Compound  Symmetry  System  Functional  Remark  Result  expt.
CoI2  P-3m1, no. 164  two-dimensional structure, 4 layers thick  LDA (VWN)  -  net magnetic moment μ 0.34 μB/atom  -
Hf3Zr4C2N5  I4mm, no. 107  oxygen-for-nitrogen substitution (next to 1 Hf and 5 Zr), doped with 10% oxygen  PBEsol  -  lattice constant a 3.223 angstrom; lattice constant c 31.99 angstrom; average bond length at the dopant site (6 nearest neighbors) 2.304 angstrom; change in average atomic volume -0.019 %  -
Li15Si4  I-43d  -  WC  doubtful  D(E) averaged from about 0.4 eV below to about 0.4 eV above E_F 0.244 states/eV per atom  -
NbMoN2  P-6m2, no. 187  -  PET-MAD-S 1.6 (machine-learned potential)  -  volume per atom 10.5 Å3/atom  -
HfZrNbN3  Imm2, no. 44  (010) surface, film thickness 4.5 Å  PBE  -  E_surf 1.36 J/m²  -
RbLiS  P4/nmm, no. 129  (100) surface, film thickness 10.9 Å  HSE06@PBE  -  theoretical direct band gap 3.222 eV  -
wurtzite MgTe  -  (11-20) surface, film thickness 11.4 Å  PBEsol  -  theoretical VBM–CBM gap 2.62 eV  bulk MgTe (β, wurtzite, P63mc): band gap 3.49 eV (direct)
breithauptite (NiSb)  P63/mmc  (10-10) surface, 6.8 Å film  PBEsol  -  work function φ 4.69 eV  -
CdTe  -  bismuth-for-tellurium substitution, substitution level 1/16  PBEsol  doubtful  net μ_spin per cell 0.152 μB; largest single-site spin moment (m_max) 0.018 μB  -
Na3AsS4  I-43m, no. 217  (001) surface, film thickness 14.0 Å  PBEsol  -  theoretical VBM–CBM gap 1.62 eV  -
half-Heusler ScAuSn  F-43m  (110) surface, 4.5 Å film  HSE06  doubtful: the step to a band edge, which was taken from another method's bands, may not hold here  theoretical direct band gap 0.747 eV  -
ordered MoSSe0.5Te0.5  -  two-dimensional structure  r²SCAN  doubtful  ionization potential 4.91 eV  -
BaB2S4  Cc, no. 9  neutral boron self-interstitial, 28-atom supercell, elemental reference states  PBE  doubtful: it includes the strain energy of another functional's geometry  energy of formation 2.72 eV  -
TaSiC2  -  (11-20) film, about 10 Å thick (on the ordered crystal's own axes), with Nb for the outermost Ta  PBEsol  -  mean nearest-neighbour distance 1.906 angstrom; out-of-plane distance between the outermost atoms 8.131 angstrom; distance from a substituted site to the nearest host atom in the film 1.991 angstrom  -
W  Pm-3n  (001) surface, 3.1 Å film  PBEsol  doubtful  D(E) averaged from about 0.2 eV below to about 0.2 eV above E_F 0.942 states/eV per atom  -
BiI3  P-31m  sheet, 1 layer  PBE+D3(BJ)  -  EA 3.89 eV  -
ordered ScAl0.5Ga0.5O3  R3, no. 146  -  PBEsol  doubtful  electron effective mass m* 0.70 mₑ  -
omega-phase Ti  -  (10-10) surface, film thickness 12.9 Å  RPBE  -  E_surf 1.92 J/m²  Ti (P63/mmc): mean surface energy 1.7 J/m²
K3GaP2  C2/c, no. 15  -  PET-OMat-S (machine-learned potential)  without LO-TO splitting  maximum zone-center phonon frequency (no LO-TO splitting) 468 cm-1  -
η-AuSn4  Ccce  (110) surface, 8.6 Å film  PBEsol  -  D(E) averaged from about 0.2 eV below to about 0.2 eV above E_F 0.459 states/eV per atom  -
Sr2Pt5Cd5  Amm2, no. 38  neutral vacant cadmium site (next to 2 Cd and 6 Pt), 36-atom supercell, elemental reference states  MACE-MPA-0 (machine-learned potential)  -  energy of formation 0.86 eV  -
Ga5AlP2As4  Pm, no. 6  -  MACE-MPA-0+D3(BJ) (machine-learned potential)  -  formation energy -0.37 eV per atom  -
Cd3SSeTe  P3m1, no. 156  -  HSE06  -  theoretical direct band gap 0.920 eV  -
ordered Sb2SeS0.5Te1.5  C2/m, no. 12  -  PBEsol  -  ΔH_mix relative to Sb4Se3Te3 (P-1) and Sb4S3Te3 (P-1) 0.082 meV per atom  -